Calculated properties

Y2W3O12 (space group R32), element: O, temperature: 1200, vacancies: 2 by PET-MAD, by classical dynamics (remark: an upper limit) → base-10 logarithm of the oxygen tracer diffusivity D* (or its upper bound) at 1200 K and 2% vacancies on the O sublattice, by MD using a universal MLIP -6.57 cm²/s, log₁₀ of the MD-simulated 1200 K O ionic conductivity σ (O vacancy fraction 2%, universal MLIP, may be an upper limit) -1.01 S/cm